Simulation summary

1. V2W2O11 (space group R-3m): G₀W₀@r²SCAN calculated G₀W₀ quasiparticle band gap 2.73 eV
2. CsSeH (space group Pnna): G₀W₀@r²SCAN calculated G₀W₀ quasiparticle band gap 5.23 eV